| Crystal | Space group | Method | States at the Fermi level per eV per atom of its element (Ti 3d) | States at the Fermi level per eV per atom of its element (Ta 5d) | States at the Fermi level per eV per atom of its element (Mo 4d) |
|---|---|---|---|---|---|
| Mo3 Ta2 Ti3 | #71 | r2SCAN | 1.18 | 0.93 | 0.98 |